DFT results

[r2SCAN] Zr2Ni9Ga (space group P4/mmm): reflectance at a wavelength of 450 nm = 59 %, reflectance at a wavelength of 550 nm = 60 %, reflectance at a wavelength of 633 nm = 66 %, reflectance at a wavelength of 650 nm = 66 %
[r2SCAN] Y4Pd12Ga (space group Im-3m): reflectance at a wavelength of 450 nm = 54 %, reflectance at a wavelength of 550 nm = 56 %, reflectance at a wavelength of 633 nm = 55 %, reflectance at a wavelength of 650 nm = 54 %
[r2SCAN] RbCoH3 (space group P63/mmc): reflectance at a wavelength of 450 nm = 8 %, reflectance at a wavelength of 550 nm = 10 %, reflectance at a wavelength of 633 nm = 17 %, reflectance at a wavelength of 650 nm = 19 %
[r2SCAN] BaRhGa (space group P213): reflectance at a wavelength of 450 nm = 49 %, reflectance at a wavelength of 550 nm = 54 %, reflectance at a wavelength of 633 nm = 53 %, reflectance at a wavelength of 650 nm = 52 %